- triclinic Ba2Te7O16 [No. 1], temperature: 300: Boltzmann equation in PET-MAD, on a structure that the potential relaxed and DFT didn't share of the lattice thermal conductivity that is tunnelling between modes at 300 K by the Boltzmann equation in a learned potential 65.42 %, share of the heat-carrying phonons' scattering that is by four-phonon collisions at 300 K by the Boltzmann equation in a learned potential 14.2 %, free path beyond which half of the heat is carried at 300 K by the Boltzmann equation in a learned potential 3.7 nm, lattice thermal conductivity along a at 300 K by the Boltzmann equation in a learned potential 0.59 W/(m K), lattice thermal conductivity along b at 300 K by the Boltzmann equation in a learned potential 0.63 W/(m K), lattice thermal conductivity along c at 300 K by the Boltzmann equation in a learned potential 0.52 W/(m K)
- orthorhombic Ni4SiB [No. 62]: r2SCAN magnetic moment 0.00 μB per atom
- monoclinic CaNaKSiS4 [No. 4]: r2SCAN, from the elastic constants longitudinal sound speed of a polycrystal 4.75 km/s, shear sound speed of a polycrystal 2.58 km/s, Debye temperature from the elastic constants 289 K
- trigonal Mn2Ru(CN)6 (manganese(II) hexacyanoruthenate(II)) [No. 162]: r2SCAN largest atomic moment 4.23 μB, magnetisation 0.00 T, lead of parallel spins over the best other order -11 meV per magnetic atom
- rhombohedral ordered LiHf0.5Ti0.5IrGe0.5Si0.5 [No. 160]: r2SCAN energy above competing phases 29 meV/atom
- rhombohedral Ba2MgB2O6 [No. 166]: r2SCAN0 magnetic moment 0.00 μB per atom
- monoclinic Cu8Ba7K8O15 [No. 6]: r2SCAN+U shear modulus 23 GPa, Young's modulus 61 GPa
- RbCuO [Cmcm]: r2SCAN+U magnetic moment 0.00 μB per atom
- Li2PtIn [F-43m], wavelength: 633, thickness: 10: PBEsol least plasma energy over polarisations 7.10 eV, ratio of the second-greatest to the greatest of the three principal plasma energies 1, reflectance at 633 nm 80 %, plasmonic quality −ε1/ε2 at 633 nm 2.05, lightness L* 88, redness a* 0.00
- ThSiO4 [I41/a], gap: HSE06, wavelength: 589, thickness: 500: r2SCAN with independent particles and HSE06's gap, where absorption reaches 1 per μm (remark: by direct transitions alone, 0.10 eV above the indirect gap) photon energy at which absorption reaches 1 per μm 6.86 eV
- monoclinic RbSb2 [No. 12]: r2SCAN formation energy -0.41 eV per atom
- cubic Si11As4 [No. 216], wavelength: 850, thickness: 600, diameter: 5, bias: 1.2, gap: G0W0, bands: hse06: a photodiode's simulation (drift-diffusion, with G0W0's gap, HSE06's carriers and r2SCAN's spectrum) quantum efficiency at 850 nm 56 %, saturation current density 29375.8 A/cm²